DFT results

optB88-vdW//rev-vdW-DF2 predicts that COH_ads → CO_ads + H_ads on aluminum-terminated RuAl(100) (remark: not checked against measurements) has a reaction energy at infinite separation of the adsorbed species of -1.01 eV.
rev-vdW-DF2 gives cyclo-C(CH₂CH₃)CH₂CH₂CH₂CHCH adsorbed on Mo(111) a shortest adsorbate-to-substrate C–Mo bond distance of 2.18 angstrom, a shortest adsorbate-to-substrate H–Mo bond distance of 2.06 angstrom, a r_max(C–C), adsorbate-internal bonds of 1.53 angstrom and a maximum C–H bond distance in the adsorbate of 1.17 angstrom.